First-principles data

Calculations on the reaction C4H9S* + H* → BuSH at a full inhibitor layer of butanethiol (bound by BuSH + OH* → C4H9S* + H2O; 3.8 per nm²) on hydroxylated monoclinic HfO2(-111), with 2.3 terminal OH and 2.3 bridging OH per nm² (1.31 nm² cell) with optB88-vdW//r2SCAN+rVV10 (remark: r2SCAN+rVV10 missed its lab check on layers' densities and losses) yield an energy change of reaction, with the products still adsorbed of 0.52 eV, an E$_{rxn}$, separated final state of 1.94 eV and a byproduct desorption energy, E$_{des}$ of 1.42 eV. Calculations on the reaction Ru(acac)2(CO)2 → C12H13O6Ru* + H* (by C-H scission, with the H going to the surface's N; Ru(acac)2(CO)2 = bis(acetylacetonato)dicarbonylruthenium) on bare TiN(100) (1.78 nm² cell) with RPBE//r2SCAN+rVV10 (remark: not checked against measurements) yield a ΔE, separated reactants → adsorbed products, annealed surface of 1.12 eV.